Computed values

With PBEsol, we obtain for Sn$_2$ZrHfPb$_4$O$_{12}$ in Amm2 (remark: doubtful: the cell and its end members may not have kept one structure) an E$_{mix}$ (ref. Pb$_2$HfSnO$_6$ and Pb$_2$ZrSnO$_6$, both Pmm2) of 0.097 meV/atom.